{"compound": "fluorinated m-HfO2(-111) slab with F coverage of 18.3 nm⁻²", "system": "one impact of a neutral 50 eV Kr atom, incidence normal to the surface, impact site 0.1 Å from the uppermost Hf atom, passing 0.54 Å from F sitting 1.8 Å above the top and 0.10 Å from Hf sitting at the top, target at 0 K", "method": "r2SCAN molecular dynamics", "remark": "one trajectory, not a mean", "max. recoil KE of any F slab atom [eV]": 19.83}